Simulation summary

According to LDA, LiSc (P4/mmm) (remark: doubtful: it includes the strain energy of another functional's geometry) has an energy relative to the P4/nmm ordering with 17% unlike pairs of 69.64 meV/atom.